DFT results

GeSc2Se2Te2, sheet by PBE+rVV10L (remark: doubtful) => electron work function 5.44 eV
NbWS₂Se₂, free-standing 2D crystal, -0.75% in-plane biaxial strain by DFT-PBEsol => electron work function 5.65 eV
Nb2MoReSeS7, sheet by revPBE (remark: doubtful) => electron work function 5.30 eV
Sb₂OSe₂, free-standing 2D crystal by DFT-PBE => electron work function 4.59 eV
TiMoTe₄, free-standing 2D crystal by DFT-HSE06 (remark: doubtful: this k-mesh is coarse for a metal) => electron work function 4.88 eV
MoSnS4, sheet by DFT-PBE => electron work function 5.67 eV
HfTiSe₂Te₂, free-standing 2D crystal, uniaxially strained by +1% along a shortest lattice vector by DFT-PBE (remark: doubtful) => electron work function 4.84 eV
TaTe2, sheet by DFT-r2SCAN => electron work function 5.03 eV